First-principles data

According to r2SCAN molecular dynamics, the recoil ejection of Cl from the surface of initially clean Mo(100) with 7.6 Cl atoms added per nm² (T = 0 K, cell area A = 0.79 nm², outward recoil ⊥ surface, outermost Cl bound to 2 substrate Mo atoms) (remark: not checked against measurements) has an outward kinetic energy left to the Cl once it has escaped (estimated after a recoil of 4.761 eV) of 0.21 eV and an outward kinetic energy left to the Cl once it has escaped (estimated after a recoil of 6.466 eV) of 1.93 eV. According to HSE06 on r2SCAN geometries, an In atom (bonded to 6 O; 3.62 Å from the defect) at an O vacancy (charge +2; the missing O was bonded to 1 In and 2 Ga; nearest metals In at 2.4 Å, Ga at 2.5 Å, Ga at 2.6 Å, Ga at 2.8 Å and Ga at 3.2 Å) in amorphous In-Ga oxide (In:Ga = 1:2) (remark: such values missed their lab check, which had only other elements; a learned potential made the glass; includes a lasting rearrangement of the glass) has a quadrupole coupling C_Q of ¹¹⁵In of 239 MHz. At the LAK on r2SCAN geometries level, an O atom (bonded to 3 Ga; 3.27 Å from the defect) at interstitial H (charge +1; as a hydroxyl; nearest metals Ga at 2.3 Å, Zn at 2.4 Å, Zn at 2.5 Å, Zn at 2.5 Å and Ga at 2.9 Å) in a-InGaZnO$_4$ at a low density of 5.53 g/cm³ (remark: such values missed their lab check; a learned potential made the glass; the sign means little, as η is near 1) shows a quadrupole coupling C_Q of ¹⁷O of 4.39 MHz. According to binary-encounter-Bethe (BEB) theory on G0W0 levels//ωB97X-D3(BJ), gaseous AlBr (name: aluminium monobromide) (remark: this method missed its lab check) has a peak total electron-impact ionization cross section of 8.30 Å². According to DD-PBE0, interstitial Cl in amorphous In-Ga-O with an In/Ga atomic ratio of 1/1 (site where it sits as a chloride ion in charge state -1, Cl bonded to two In atoms at 2.43 and 2.95 Å, E$_F$ at the CBM, relative to ½Cl$_2$) (remark: a learned potential made the glass; not checked against measurements; one site in one model) has a formation energy (charge -1) of -1.13 eV. At the r²SCAN level, oxygen diffusing interstitially in hexagonal NbN (P-6m2) (remark: not checked against measurements; a lower path may have been missed) shows a migration barrier for diffusion in three dimensions (without zero-point energy) of 4.16 eV and a migration barrier for diffusion in three dimensions (with zero-point energy) of 4.10 eV. At the rev-vdW-DF2 level, gaseous Dy(C5H5)2Cl (from the P212121 crystal, 4 f.u. per primitive cell) shows a dipole moment of 3.32 D. At the r²SCAN level, a Si dangling bond (backed by one Ge, one O and one Si) with added NH2 near the interface of HfO2/SiO2 on Si0.5Ge0.5(001) strained to Si (Si$_{0.5}$Ge$_{0.5}$ side, 0.6 Å from interface 1, i.e. the upper (001) face of Si$_{0.5}$Ge$_{0.5}$ meeting SiO$_2$) (remark: one site in one model; this method missed its lab check) shows a N-H bond length (charge state 0) of 1.009 Å, a harmonic N-H stretch wavenumber (charge state 0) of 3572 cm-1, an anharmonic N-H stretch wavenumber (charge state 0) of 3424 cm-1, a harmonic N-D stretch wavenumber (charge state 0) of 2610 cm-1 and an anharmonic N-D stretch wavenumber (charge state 0) of 2531 cm-1.